Computed values

initially bare Au(111), after adsorbing 27.5 F per nm², removal of one surface atom as AuF3(g), 0.87 nm² cell by RPBE//r²SCAN+rVV10 (remark: not checked against measurements; a rebuilt layer, which a real surface needn't reach; an upper bound) → ΔE_rem (minimum over sites found, any ligands supplied by the surface) 1.01 eV
aqueous cleavage of the Ge-O bond of GeH(GeH3)2-OH (a cluster model of germanium) by water, associative mechanism, in pure water, 3 extra water molecules treated explicitly by ωB97M-V/C-PCM//B3LYP-D4 (remark: this method missed its lab check; the change with temperature is unreliable) → log10 k (Eyring, per bond, k in s⁻¹, 80 °C, pure water) -4.5, log10 k (Eyring, per bond, k in s⁻¹, 160 °C, pure water) -2.8
reaction Ta((CH3)3CN)(N(CH3)2)2(NH2)* → Ta((CH3)3CN)(N(CH3)2)2* + NH2* on N-terminated ε-TaN(10-11) by rev-vdW-DF2 (remark: this method puts whole depositions too far uphill) → surface reaction energy ΔE, each adsorbate in its own cell -1.09 eV
amorphous multicomponent oxide with In, Ga and Zn cations in a mole ratio of 3:2:1, In atom (bonded to 5 O at 2.04 to 2.24 Å), sample 6, generated by quenching, no defect introduced by LAK on r²SCAN geometries (remark: such values missed their lab check, which had only other elements; a learned potential made the glass) → ¹¹⁵In NQCC (C_Q) -278 MHz
α-cristobalite SiO2(101) surface with 4.9 single silanol groups/nm², reaction O-SiH2(NHtBu)* + NH2 → O-SiH(NHtBu)* + NH3 (hydrogen abstraction by a radical; following O-H* + SiH2(NHtBu)2 → O-SiH2(NHtBu)* + tBuNH2; the grafted Si is bonded to one O of the surface), computational cell spanning 1.63 nm^2 by RPBE//r²SCAN+rVV10 (remark: not checked against measurements; no other adsorption site was searched) → reactant adsorption energy (negative if bound) -0.10 eV
4H-polytype SiC(000-1) with a single H on each top C atom, after it has adsorbed 2.0 HF per nm², reaction HF(g) → HF(surface, split or whole), in-plane supercell area: 0.98 nm2 by RPA@PBEsol//r²SCAN+rVV10 (remark: r2SCAN+rVV10 missed its lab check on metals; a rebuilt layer, which a real surface needn't reach; on the hexagonally stacked one of this polytype's two terraces) → mean reaction energy between zero coverage and this coverage -0.70 eV
reaction TiBr* → Ti* + Br* on Al-terminated Al3Ti(110) precovered with 5.7 Al(CH3) per nm², periodic surface cell of 1.4 square nanometres by harmonic transition-state theory on optB88-vdW//rev-vdW-DF2 (remark: the same calculation in rev-vdW-DF2 missed its lab check on clean surfaces' barriers; the layer rearranges into a lower form than its reference; the layer has a lower arrangement that the search missed; the barrier may be too high, as the path starts above the reactants' lowest state; the saddle has no imaginary mode on a rigid slab; counts from the reactant's rearranged layer; the top may be too high, as its layer is in a higher form than the reactant's; the search may have missed a lower arrangement of the layer) → base-10 logarithm of the forward reaction rate constant in s⁻¹ at 200 °C -2.6, base-10 logarithm of the forward reaction rate constant in s⁻¹ at 300 °C 0.0, base-10 logarithm of the forward reaction rate constant in s⁻¹ at 400 °C 1.9
wurtzite beryllium oxide, Li substitutional on Be (Li_Be), net magnetization 2 μB (q = +1), 1 μB (q = 0) by HISS (remark: from an extrapolated curve; such barriers missed their lab check, and real ones can be far lower) → hole capture barrier from Marcus theory (initial charge state 0) 0.13 eV